First-principles data

Ba5As2OSe (#36); r²SCAN+rVV10 shifted to the HSE06 gap; calculated absorption onset relative to the band gap: 0.07 eV; direct optical absorption onset E_onset at 10 μm⁻¹: 2.25 eV; direct contribution to the absorption coefficient at 589 nm: 5.7 per μm; ideal solar cell efficiency for a 0.5 μm thick absorber with direct absorption only: 30.3 %
WMo3Se4S4 (#187); r²SCAN shifted to the HSE06 gap + SOC; calculated absorption onset relative to the band gap: 1.05 eV; direct optical absorption onset E_onset at 10 μm⁻¹: 2.03 eV; direct contribution to the absorption coefficient at 589 nm: 12 per μm; ideal solar cell efficiency for a 0.5 μm thick absorber with direct absorption only: 8.3 %